Calculated properties

4-layer WSe₂ nanosheet with mixed stacking (AbA BcB CbC BaB), stacking order: bottom → top, anions: uppercase by r2SCAN+rVV10 (remark: not checked against measurements) → binding energy per interface between layers 22.03 meV/Å^2, out-of-plane potential difference (top minus bottom, in vacuum) -96.1 mV, out-of-plane dipole moment per unit area P_2D (positive upward) -0.851 pC/m